Computed values

Task: estimate the PBE+D3 result for trigonal Al3P2As (#156) (lattice fixed to that of Ga3P2As) (remark: without LO-TO splitting).
Answer: highest Γ-point phonon frequency 436 cm^-1

Task: estimate the MACE-MPA-0+D3(BJ) (machine-learned potential) result for tetragonal Sr2BiTaO6 (#87) (remark: without LO-TO splitting).
Answer: highest Γ-point phonon frequency 747 cm^-1